Simulation summary

vacant O site near the interface of orthorhombic-phase Hf₀.₅Zr₀.₅O₂(100) on amorphous SiO₂, 4.5 Å into orthorhombic Hf₀.₅Zr₀.₅O₂ from interface 1, site bonded to 2 Hf + 1 Zr by DFT-HSE06 (remark: one site in one model; this method missed its lab check) => ε(+2/+1) − E_VBM (orthorhombic Hf₀.₅Zr₀.₅O₂) 3.99 eV, transition level below conduction band of orthorhombic Hf0.5Zr0.5O2 (+2/+1) 1.57 eV, E(+2/+1) − EV, with EV of amorphous SiO₂ 4.62 eV, E_CBM(a-SiO₂) − ε(+2/+1) 2.85 eV, ε(+1/0) − E_VBM (orthorhombic Hf₀.₅Zr₀.₅O₂) 4.20 eV, transition level below conduction band of orthorhombic Hf0.5Zr0.5O2 (+1/0) 1.37 eV